Simulation summary

According to LAK on r2SCAN geometries, a Zn atom (bonded to 4 O; to 5 O without the defect; 3.88 Å from the defect) at an O vacancy (charge +2; the missing O was bonded to 1 In, 1 Ga and 1 Zn; nearest metals In at 2.2 Å, Ga at 2.4 Å, Zn at 2.7 Å, Zn at 2.8 Å and In at 3.2 Å) in InGaZnO4 in the amorphous state (remark: such values missed their lab check; a learned potential made the glass) has a ⁶⁷Zn C_Q of 32.1 MHz.
At the ωB97M-V//r2SCAN+rVV10 level, InMe3 adsorbed on α-cristobalite SiO2(101) with 2.4 OSiMe3 and 2.4 OH per nm² (coverage 0.61 per nm², intact) (remark: not checked against measurements; distant slab atoms move, so it may depend on the cell's size; one of several forms of this termination) shows a binding energy to the surface (negative if bound) of -0.79 eV.
At the RPBE ΔSCF on r2SCAN+rVV10 geometries level, a surface Ru atom (bonded to 9 Ru, and to Ru of the adsorbate; level with the adsorbate-free surface's top heavy atom) beside intact adsorbed RuCp2 on uncovered (0001) face of ruthenium (coverage 0.99 per nm²) (remark: its lab check passed, but had no case like this; partly dissociated, with a bond stretched by over 18%; at best metastable, as a reacted form is lower) shows a Ru 3d5/2 binding energy (referenced to the Fermi level, calibrated to one measured line) of 279.65 eV and a Ru 3d5/2 binding energy shift relative to the substrate peak of -0.35 eV.
At the DFT (r2SCAN) level, a complex of interstitial H and substitutional Sn on the Zn site in zinc oxide (charge +1, Cs symmetry, local vibrational mode: the 4th highest of 4, mostly of atoms other than the defect's H, in a phonon gap) (remark: its lab check passed, but had no case like this) shows a H→D isotope shift of the defect's harmonic vibrational frequency of -5.9 cm-1, a ratio of harmonic wavenumbers before and after replacing the H atom in the defect with deuterium of 1.018 and a ¹⁶O → ¹⁸O isotope shift of the harmonic frequency for an O atom 0.97 Å from the defect H atom of -12.4 cm-1.
At the HSE06-D3(BJ)//r2SCAN+rVV10 level, the reaction HfH2* + F* + H2(g) → HfH3* + HF(g) at a top Hf atom (originally bonded to 5 F and 1 O) on amorphous HfO2 with 6.7 F/nm² (1.19 nm² cell) (remark: not checked against measurements; one patch of a glass that a learned potential made; the surface is metastable, as it has a lower form) shows a reaction energy for uptake of the ligand of 1.87 eV.
At the rev-vdW-DF2 level, the band of the C-C stretch of CH bonded to two C and Ru (the higher in wavenumber of 2 such; 2 modes per cell) at the reacting site after the step Si-H* + RuCp2 → Si-Ru(C5H5)* + CpH on dimerized Si(100) slab (2×1 reconstruction, one terminal H per dimer atom) (1.2 nm² cell) (remark: not checked against measurements; the product may have lower forms) shows an infrared intensity I⊥ (per cell, field perpendicular to the surface plane) of 1.6 km/mol.
According to r2SCAN+rVV10//rev-vdW-DF2, the reaction MoH2Cp2* + H* → MoH2(Cp)* + CpH* on Mo(321) (remark: the same calculation in rev-vdW-DF2 missed its lab check; only an estimate, as no saddle converged) has a reaction barrier referenced to the separately adsorbed reactants of 1.79 eV.